{"compound": "CuNaSe", "space_group": "P4/nmm", "system": "temperature: 300, doping: 20", "method": "r²SCAN's bands with HSE06's correction to the gap (with spin-orbit coupling)", "computed band gap with SOC (negative for band overlap) [eV]": 1.15}
{"compound": "LaSr3P3", "space_group": "Cc", "system": "temperature: 300, doping: 20", "method": "r²SCAN's bands with HSE06's correction to the gap (with spin-orbit coupling)", "computed band gap with SOC (negative for band overlap) [eV]": 1.75}